DFT results

With r²SCAN+U, we obtain for V2P2O7 (P2_1/c) a total magnetic moment per atom of 0.0 μ_B/atom. With DFT (r2SCAN), we obtain for La2Cu3Al5 (P4mm) a resistivity ρ at 300 K of 20 uOhm cm. With vdW-DF3-opt2, we obtain for Nb4CN2S2 (P-3m1) an atomic volume of 13 Å^3/atom. With DFT (r2SCAN), we obtain for Sc11Nb3O24 (P1) a modulus of rigidity of 81 GPa and an elastic modulus of 212 GPa. Calculations on TiCu3Au (Cm) with DFT (LDA) yield an atomic volume of 13 Å^3/atom. Calculations on the Ti6SiC4(001) surface (Cmcm) with DFT (r2SCAN) yield an E_surf of 2.3 J/m2. Calculations on LaRh3O6 (C2/m) with r²SCAN, from the elastic constants yield a longitudinal elastic wave velocity of the polycrystalline aggregate of 5.74 km/s, a S-wave velocity V_S of the polycrystalline aggregate of 3.03 km/s and a Debye temperature θ_D calculated from elastic constants of 415 K. Calculations on CdZnO2 (Pmc2_1) with r²SCAN, an upper bound yield a polar well depth of 18.3 meV/atom and a polarisation switching energy barrier E_b of 18.3 meV/atom.